{"formula": "ZrN", "sg": "Fm-3m, No. 225", "case": "bound Br–vacancy pair, with the vacancy on the Zr site,, Br next to 6 N and 4 Zr", "xc": "r2SCAN meta-GGA", "closest Br-N contact [angstrom]": 2.39, "closest Br-Zr contact [angstrom]": 2.78, "off-centre distance of bromine from the closest ideal zirconium site (vacated) [angstrom]": 0.46}